Calculated properties

VASP (PBEsol) run on WSe2, doped with 10^20 cm⁻³ Ta, grown at 1100 °C with anion share 0.3 (remark: an upper limit) finished: log10 of the compensating charge per cm³ = 12
r²SCAN+rVV10 run on Ir3SrB(100) surface (space group Pm-3m) finished: surface energy = 1.90 J/m²
PBE run on La2As(110) surface (space group I4/mmm) finished: work function = 2.31 eV
Quantum ESPRESSO (PBE, equivalent core) run on H2N–Si(NH)–O–Si–H dimers finished: O 1s shift = -0.41 eV, Si 2p shift of the left atom = 1.80 eV, Si 2p shift of the right atom = 1.30 eV
r2SCAN run on BiBaTlF6 (space group Cmcm) finished: calculated least direct gap = 4.36 eV
PBE run on KNi5TlS2 (space group P4/mmm) finished: formation energy = -0.23 eV per atom
r2SCAN run on AgLuGe (space group P-62m) finished: calculated band gap = 0.00 eV
PBE run on GdBaSb (space group I4/mmm) finished: formation energy = -0.88 eV per atom
vdW-DF3-opt2 run on NaAs4O6Cl (space group Cm) finished: volume = 17.2 Å³ per atom
VASP (PBE) run on B-type CoSi2/Si (1/3 P in plane 2, doping 1.5 × 10²⁰ cm⁻³) finished: electron barrier = 0.0912 eV, Fermi level's depth in the slab's own bands = 0.00 eV, log10 of the p-type contact resistivity = -7.99 Ω cm²
r²SCAN+rVV10 run on Bi2TlO4Cl (space group P4/mmm) finished: magnetic moment = 0.00 μB per atom
PBE run on Y5La4Ba(0001) surface (space group P-6m2) finished: surface energy = 0.43 J/m²